Computed values

DFT-r2SCAN gives an ordinary Si-Si bond near the interface between SiO2 and Si(001) (model 2) (Si side of interface 1, d = 1.9 Å) (remark: one site in one model; one charge is only metastable; the same calculation in HSE06 missed its lab check) a +2/+1 CTL with respect to the VBM of Si of -0.25 eV, a +2/0 CTL with respect to the VBM of Si of -0.91 eV and a +1/0 CTL with respect to the VBM of Si of -1.56 eV.

TASK predicts that a three-coordinated Si dangling-bond site (all three neighbours Si) near the interface of La-doped HfO2/SiO2 on a Si(001) substrate (d = 0.7 Å into Si, interface 4: lower Si(001)/SiO2) (remark: one site in one model; one charge is only metastable; the same calculation in HSE06 failed its lab check) has a +1/0 CTL with respect to the VBM of Si of -0.06 eV.